compound & space group & method & result \\
\hline
Ag$_{2}$F$_{8}$RuSr & #10 & r2SCAN & elastic constant (C11) 70.5 GPa; elastic constant (C12) 42.5 GPa; elastic constant (C13) 29.0 GPa; elastic constant (C22) 104 GPa; elastic constant (C23) 41.5 GPa; elastic constant (C33) 73.6 GPa \\
CCrFeSc$_{2}$Si$_{2}$ & #8 & r2SCAN & elastic constant (C46) -0.2 GPa \\
V3OF11 & Pc & r2SCAN+U+rVV10 & elastic constant (C44) 60.4 GPa; elastic constant (C55) 15.7 GPa; elastic constant (C66) 16.2 GPa; elastic constant (C15) 0.5 GPa; elastic constant (C25) 3.3 GPa; elastic constant (C35) -8.3 GPa \\
CeGaPt & #62 & r2SCAN & elastic constant (C44) 44.6 GPa; elastic constant (C55) 16.5 GPa; elastic constant (C66) 25.6 GPa \\